## the gas-phase dissociative electron attachment e⁻ + TeCl(OSiMe3) → TeCl + OSiMe3⁻
ωB97M-V//ωB97X-D3(BJ) results
remark: not checked against measurements
reaction threshold energy from thermochemistry at 0 K: -0.10 eV

## cubic GaP, Si on the Ga site adjacent to Si on the Ga site, charge 0, Cs symmetry, local vibrational mode: the 5th highest of 6, mostly of atoms other than the defect's Si and Si, in a phonon gap
DFT-r2SCAN results
remark: the structure may be metastable in r2SCAN
mode KE fraction on one P (2.58 Å from defect Si): 0.67

## diamond-cubic Ge, substitutional C adjacent to substitutional C, N↑ − N↓ equivalent to 0 μB at q = 0 and 1 μB at q = -1
DD-r2SCAN results
remark: the pair isn't bound at some charges
configuration coordinate displacement ΔQ for the 0/-1 transition: 9.03 amu^½ Å
largest single-atom relaxation between charge states 0 and -1: 0.98 angstrom

## amorphous In-Zn oxide (In:Zn = 1:3), O atom (bonded to 1 In and 3 Zn; 3.27 Å from the defect) at interstitial H (charge +1; as a hydroxyl; nearest metals Zn at 2.2 Å, Zn at 2.3 Å, Zn at 2.5 Å, Zn at 2.7 Å and Zn at 2.7 Å)
LAK on r2SCAN geometries results
remark: such values missed their lab check; a learned potential made the glass
¹⁷O C_Q: -2.10 MHz